Computed values

r2SCAN on HSE06 geometries run on rutile TiO2 (P42/mnm), Ga on Ti's site next to a vacancy of O, charge 0, spin 1/2, about C1 symmetry, nucleus: O with 3 Ti at 1.84 to 2.02 Å, 2.02 Å from the atom with the most spin (remark: the defect's images may have set the spin's place; in a test radical the isotropic part was over 25% off the all-electron value) finished: ¹⁷O hyperfine coupling (Axx + Ayy + Azz)/3 = 4.02 MHz, anisotropic part b of the ¹⁷O hyperfine interaction (A∥ = a_iso + 2b) = -2.16 MHz
HISS run on zincite (OZn), Ru(Zn), total magnetization (μB): 0 for q = +2, 1 for q = +1, metastable minimum for q = +1 (remark: a lower electronic state was found; from an extrapolated curve; such barriers missed their lab check, and real ones can be far lower) finished: classical activation energy for electron capture at charge +2, from the CC diagram = 0.00 eV
RPBE on r2SCAN geometries run on F/Al(100) at a coverage of 12.6 atoms/nm², recoil ejection of AlF from the surface, kick along the outward normal to the group AlF as a whole with ligands that it shared with its neighbours, which has 5 Al-F, 2 Al-Al and 1 F-Al bonds to the surface and whose Al lies 1.16 Å below the highest atom, 1.27 nm² cell at 0 K (remark: the same calculation in r2SCAN missed its lab check on differences between elements' cohesive energies) finished: ΔE for removal of neutral AlF to infinity (all atoms frozen) = 7.40 eV
r2SCAN+rVV10 run on perovskite (BaZrO3)_8 cell with Zn occupying 1 and Nb occupying 2 of the Zr positions, minimum-energy configuration among those examined, no residual stress, sp. gr. P4/m (remark: not checked against measurements; its symmetry isn't settled) finished: O weight at the valence band maximum (VBM) = 0.76, Zn weight at the valence band maximum (VBM) = 0.21, niobium character of the conduction-band-edge states = 0.52, zirconium character of the conduction-band-edge states = 0.36, oxygen character of the conduction-band-edge states = 0.09
harmonic transition-state theory on rev-vdW-DF2 run on conversion of the ring species cyclo[C(CH2CH3)CH2CH2CH2CH2]* to cyclo[C(CH2CH3)CH2CH2CH2CH]* with release of H* onto Ir(100) (remark: this method missed its lab check on barriers) finished: decadic logarithm of the forward rate coefficient in s⁻¹ at 200 °C = 11.4, decadic logarithm of the forward rate coefficient in s⁻¹ at 300 °C = 11.7, decadic logarithm of the forward rate coefficient in s⁻¹ at 400 °C = 11.9, base-10 logarithm of the per-site reverse rate constant in s⁻¹ at 300 °C and unit coverages = 4.3
HISS run on monoclinic O2Zr (#14), Zr(i), total magnetic moment 1 μB for q = +3 and 0 μB for q = +2 (remark: such barriers missed their lab check, and real ones can be far lower) finished: classical activation energy for electron capture at charge +3, from the CC diagram = 0.45 eV, non-radiative electron-capture barrier by Marcus theory, starting from charge state +3 = 0.26 eV
RPBE-D3(0) on r2SCAN+rVV10 geometries run on one B atom on free-standing monolayer 1H-WSe2 lacking two Se atoms, one from each face and as near each other as possible (remark: r2SCAN+rVV10 missed the one such barrier measured; bonds of the sheet break open; partly strain, at r2SCAN+rVV10's lattice constant) finished: energy of the penetration transition state with respect to the isolated atom = -4.80 eV, penetration TS energy referenced to an adatom on the defect-free sheet = -2.71 eV
r2SCAN+rVV10 run on Si0.5Ge0.5(100)(2×1) with two H per dimer (one on each atom), etch step (*Ge)(*Si)(*SiH)GeF + HF(g) + H2O(g) → (*Ge)(*SiH)GeF2 + *SiH + H2O(g) (HF breaking the Ge-Si back bond, with H2O as the proton's relay), Ge site, starting neighbours F 1.77 Å, Si 2.40 Å, Si 2.47 Å, Ge 2.44 Å, the 2.40 Å bond breaks, 1.22 nm² surface cell (remark: not checked against measurements; one random arrangement of the alloy) finished: co-adsorption energy of the two reactant molecules (negative if bound) = -1.08 eV, E(separated products) − E(separated reactants) = -0.15 eV, energy change on forming the adsorbed products from the separated reactants = -0.63 eV, E_des of the gaseous product = 0.48 eV